Computed values

[r²SCAN] Ge-doped GaSb (F-43m, 6.25% of Sb sites substituted, 1.1×10²¹ cm⁻³), ordered doping with neutral centers, lattice parameters constrained to undoped r2SCAN+rVV10 values, excluding spin-orbit coupling (remark: not checked against measurements): penetration of the Fermi level into the valence band = 0.381 eV, EC − EF = 0.824 eV
[TASK on r²SCAN geometries] ZnTe (F-43m) with As on 6.25% of the Te sites (1.1×10²¹ cm⁻³), periodic array of neutral dopants, at the undoped r2SCAN+rVV10 lattice, no spin-orbit coupling (remark: not checked against measurements): EV − EF (undoped host with the same number of holes in jellium) = 0.257 eV
[TASK on r²SCAN geometries] F-43m InSb containing 4.5×10²⁰ cm⁻³ of Be_In defects (3.12% of In sites), ordered doping with neutral centers, lattice parameters constrained to undoped r2SCAN+rVV10 values, excluding spin-orbit coupling (remark: not checked against measurements): rigid-band EV − EF of the undoped host at the same hole density = 0.210 eV, DOS(EF) of the pristine host under equivalent rigid-band hole doping = 3.4e+21 per eV per cm³
[r²SCAN on r²SCAN+rVV10 geometries] γ-InSe (R3m) with Zn on 6.25% of the In sites (1.1×10²¹ cm⁻³), bulk layered crystal, periodic array of neutral dopants, site beside 3 Se and 1 In (in its layer's lower half, along z), at the undoped r2SCAN+rVV10 lattice, site symmetry 3m, no spin-orbit coupling (remark: not checked against measurements; another form is close in energy, and other methods may prefer it): rigid-band EV − EF of the undoped host at the same hole density = 0.465 eV, DOS(EF) of the pristine host under equivalent rigid-band hole doping = 4.1e+21 per eV per cm³
[r²SCAN] F-43m GaAs containing 6.9×10²⁰ cm⁻³ of Sn_As defects (3.12% of As sites), periodic dopants in the neutral charge state, lattice vectors of the r2SCAN-relaxed undoped host, spin-orbit effects omitted (remark: not checked against measurements): EV − EF (undoped host with the same number of holes in jellium) = 0.224 eV
[LAK on r²SCAN geometries] AlAs (F-43m) with Be on 6.25% of the Al sites (1.4×10²¹ cm⁻³), periodic array of neutral dopants, at the undoped r2SCAN lattice, no spin-orbit coupling (remark: not checked against measurements): EV − EF (undoped host with the same number of holes in jellium) = 0.230 eV
[r²SCAN] Si-doped GaP (F-43m, 6.25% of P sites substituted, 1.5×10²¹ cm⁻³), periodic dopants in the neutral charge state, lattice vectors of the r2SCAN-relaxed undoped host, spin-orbit effects omitted (remark: not checked against measurements): EV − EF (undoped host with the same number of holes in jellium) = 0.333 eV
[LAK on r²SCAN geometries] InAlP2 (P-4m2) with Cd on 12.5% of the In sites (1.4×10²¹ cm⁻³), ordered alloy, periodic array of neutral dopants, at the undoped r2SCAN lattice, no spin-orbit coupling (remark: not checked against measurements): penetration of the Fermi level into the valence band = 0.249 eV, EC − EF = 2.519 eV
[TASK on r²SCAN geometries] InAlP₂:Zn (P-4m2, [Zn] = 3.4×10²⁰ cm⁻³, 3.12% of Al sites), ordered alloy, neutral dopants in a periodic supercell, undoped r2SCAN lattice parameters, without SOC (remark: not checked against measurements): penetration of the Fermi level into the valence band = 0.144 eV, EC − EF = 2.689 eV
[LAK on r²SCAN geometries] F-43m ZnTe containing 5.6×10²⁰ cm⁻³ of Cu_Zn defects (3.12% of Zn sites), ordered doping with neutral centers, lattice parameters constrained to undoped r2SCAN+rVV10 values, excluding spin-orbit coupling (remark: not checked against measurements): penetration of the Fermi level into the valence band = 0.133 eV, EC − EF = 2.153 eV
[HSE06 on r²SCAN+rVV10 geometries] 2H-MoS2 (P63/mmc) with As on 1.56% of the S sites (5.8×10²⁰ cm⁻³), bulk layered crystal, periodic array of neutral dopants, at the undoped r2SCAN+rVV10 lattice, no spin-orbit coupling (remark: not checked against measurements): penetration of the Fermi level into the valence band = 0.326 eV, EC − EF = 1.713 eV
[r²SCAN] F-43m CdTe containing 4.5×10²⁰ cm⁻³ of Sb_Te defects (3.12% of Te sites), ordered doping with neutral centers, lattice parameters constrained to undoped r2SCAN+rVV10 values, excluding spin-orbit coupling (remark: not checked against measurements): EV − EF (undoped host with the same number of holes in jellium) = 0.126 eV
[HSE06 on r²SCAN geometries] Si-doped AlAs (F-43m, 6.25% of As sites substituted, 1.4×10²¹ cm⁻³), periodic dopants in the neutral charge state, lattice vectors of the r2SCAN-relaxed undoped host, spin-orbit effects omitted (remark: not checked against measurements): EV − EF (undoped host with the same number of holes in jellium) = 0.241 eV
[TASK on r²SCAN geometries] SiGe (F-43m) with Be on 6.25% of the Si sites (1.5×10²¹ cm⁻³), ordered alloy, periodic array of neutral dopants, at the undoped r2SCAN lattice, no spin-orbit coupling (remark: not checked against measurements): EV − EF (undoped host with the same number of holes in jellium) = 0.739 eV
[LAK on r²SCAN geometries] InSb (F-43m) with Hg on 3.12% of the In sites (4.5×10²⁰ cm⁻³), periodic array of neutral dopants, at the undoped r2SCAN+rVV10 lattice, no spin-orbit coupling (remark: not checked against measurements): EV − EF (undoped host with the same number of holes in jellium) = 0.198 eV
[HSE06 on r²SCAN geometries] BP (F-43m) with Si on 1.56% of the P sites (6.7×10²⁰ cm⁻³), periodic array of neutral dopants, at the undoped r2SCAN lattice, no spin-orbit coupling (remark: not checked against measurements): penetration of the Fermi level into the valence band = 0.222 eV, EC − EF = 2.082 eV
[r²SCAN on r²SCAN+rVV10 geometries] V-doped 2H-MoSe₂ (P63/mmc) with 4.17% of Mo sites substituted (6.7×10²⁰ cm⁻³), periodically doped bulk layered solid, neutral dopants, cell held at the pristine r2SCAN+rVV10 size and shape, no spin-orbit interaction (remark: not checked against measurements): rigid-band EV − EF of the undoped host at the same hole density = 0.287 eV, DOS(EF) of the pristine host under equivalent rigid-band hole doping = 3.8e+21 per eV per cm³
[LAK on r²SCAN geometries] F-43m InSb containing 4.5×10²⁰ cm⁻³ of Ge_Sb defects (3.12% of Sb sites), ordered doping with neutral centers, lattice parameters constrained to undoped r2SCAN+rVV10 values, excluding spin-orbit coupling (remark: not checked against measurements): rigid-band EV − EF of the undoped host at the same hole density = 0.198 eV, DOS(EF) of the pristine host under equivalent rigid-band hole doping = 3.6e+21 per eV per cm³
[r²SCAN on r²SCAN+rVV10 geometries] Zr-doped 2H-WSe₂ (P63/mmc) with 4.17% of W sites substituted (6.7×10²⁰ cm⁻³), periodically doped bulk layered solid, neutral dopants, cell held at the pristine r2SCAN+rVV10 size and shape, no spin-orbit interaction (remark: not checked against measurements): rigid-band EV − EF of the undoped host at the same hole density = 0.391 eV, DOS(EF) of the pristine host under equivalent rigid-band hole doping = 8.7e+21 per eV per cm³
[TASK on r²SCAN geometries] F-43m InSb containing 9.0×10²⁰ cm⁻³ of Cd_In defects (6.25% of In sites), ordered doping with neutral centers, lattice parameters constrained to undoped r2SCAN+rVV10 values, excluding spin-orbit coupling (remark: not checked against measurements): rigid-band EV − EF of the undoped host at the same hole density = 0.324 eV, DOS(EF) of the pristine host under equivalent rigid-band hole doping = 4.6e+21 per eV per cm³
[TASK on r²SCAN geometries] C-doped AlSb (F-43m, 6.25% of Sb sites substituted, 1.1×10²¹ cm⁻³), ordered doping with neutral centers, lattice parameters constrained to undoped r2SCAN+rVV10 values, excluding spin-orbit coupling (remark: not checked against measurements): EV − EF (undoped host with the same number of holes in jellium) = 0.283 eV
[TASK on r²SCAN geometries] P-4m2 InAlP₂ doped with 3.4×10^20 cm^-3 C on P sites (1.56% substitution), ordered alloy, neutral dopants in a periodic supercell, undoped r2SCAN lattice parameters, without SOC (remark: not checked against measurements): penetration of the Fermi level into the valence band = 0.150 eV, EC − EF = 2.712 eV
[TASK on r²SCAN+rVV10 geometries] P-doped 2H-WSe₂ (P63/mmc) with 2.08% of Se sites substituted (6.7×10²⁰ cm⁻³), periodically doped bulk layered solid, neutral dopants, cell held at the pristine r2SCAN+rVV10 size and shape, no spin-orbit interaction (remark: not checked against measurements; the sampled k-points may miss some valleys): EV − EF (undoped host with the same number of holes in jellium) = 0.300 eV
[r²SCAN] F-43m CdTe containing 9.0×10²⁰ cm⁻³ of Cu_Cd defects (6.25% of Cd sites), ordered doping with neutral centers, lattice parameters constrained to undoped r2SCAN+rVV10 values, excluding spin-orbit coupling (remark: not checked against measurements): penetration of the Fermi level into the valence band = 0.153 eV, EC − EF = 1.223 eV
[LAK on r²SCAN geometries] BAs (F-43m) with Ge on 6.25% of the As sites (2.3×10²¹ cm⁻³), periodic array of neutral dopants, at the undoped r2SCAN lattice, no spin-orbit coupling (remark: not checked against measurements): rigid-band EV − EF of the undoped host at the same hole density = 0.590 eV, DOS(EF) of the pristine host under equivalent rigid-band hole doping = 6.5e+21 per eV per cm³
[TASK on r²SCAN geometries] C-doped BAs (F-43m, 3.12% of As sites substituted, 1.1×10²¹ cm⁻³), periodic dopants in the neutral charge state, lattice vectors of the r2SCAN-relaxed undoped host, spin-orbit effects omitted (remark: not checked against measurements): penetration of the Fermi level into the valence band = 0.424 eV, EC − EF = 2.002 eV
[TASK on r²SCAN+rVV10 geometries] V-doped 2H-MoTe₂ (P63/mmc) with 3.12% of Mo sites substituted (4.1×10²⁰ cm⁻³), periodically doped bulk layered solid, neutral dopants, cell held at the pristine r2SCAN+rVV10 size and shape, no spin-orbit interaction (remark: not checked against measurements): rigid-band EV − EF of the undoped host at the same hole density = 0.113 eV, DOS(EF) of the pristine host under equivalent rigid-band hole doping = 6.8e+21 per eV per cm³
[LAK on r²SCAN+rVV10 geometries] Sb-doped 2H-WSe₂ (P63/mmc) with 1% of Se sites substituted (3.2×10²⁰ cm⁻³), periodically doped bulk layered solid, neutral dopants, cell held at the pristine r2SCAN+rVV10 size and shape, no spin-orbit interaction (remark: not checked against measurements; the sampled k-points may miss some valleys): EV − EF (undoped host with the same number of holes in jellium) = 0.207 eV
[HSE06 on r²SCAN geometries] Sb-doped ZnTe (F-43m, 6.25% of Te sites substituted, 1.1×10²¹ cm⁻³), ordered doping with neutral centers, lattice parameters constrained to undoped r2SCAN+rVV10 values, excluding spin-orbit coupling (remark: not checked against measurements): penetration of the Fermi level into the valence band = 0.206 eV, EC − EF = 2.347 eV
[r²SCAN on r²SCAN+rVV10 geometries] γ-InSe:P (R3m) with 3.12% of Se replaced by P (5.3 × 10^20 cm^-3), bulk, supercell with neutral dopants, site next to 3 In in the lower (−z) half-layer, fixed undoped r2SCAN+rVV10 lattice, Wyckoff site symmetry 3m, spin-orbit coupling omitted (remark: not checked against measurements; another form is close in energy, and other methods may prefer it): EV − EF (undoped host with the same number of holes in jellium) = 0.311 eV
[TASK on r²SCAN geometries] F-43m SiGe containing 3.7×10²⁰ cm⁻³ of Be_Si defects (1.56% of Si sites), ordered alloy, neutral dopants in a periodic supercell, undoped r2SCAN lattice parameters, without SOC (remark: not checked against measurements): penetration of the Fermi level into the valence band = 0.298 eV, EC − EF = 1.327 eV